Calculations on a surface Zn atom (bonded to 3 O, and to O of the adsorbate; 1.4 Å below the adsorbate-free surface's top heavy atom) beside intact adsorbed acetylacetone (enol) on hydroxylated wurtzite ZnO(0001) (5.6 bridging OH/nm²) (surface coverage 0.92 nm⁻²) with r²SCAN ΔSCF on r²SCAN+rVV10 geometries (remark: the slab has an unscreened polarization field; at best metastable, as a reacted form is lower; a bond of the surface opens) yield a ΔBE_final(Zn 2p3/2) vs. substrate peak of 0.16 eV.